Computed values

1. free-standing (001) slab of polar orthorhombic (Pca21) HfO2 with 6 cation layers, polar axis c, 1×2 cell, with 2 × (OH⁻ added on the positive face and H⁺ added on the negative face), doped with 2 Dy for Hf and 1 O vacancy per 52 Å² cell, dopants in the outermost cation layer at the polarization's positive face: one-shot HSE06 on r²SCAN+rVV10 orbitals and geometries (remark: not checked against measurements; includes a lasting rearrangement of the host) solution energy (taking up bixbyite Dy2O3 and giving off monoclinic HfO2) -0.278 eV per Dy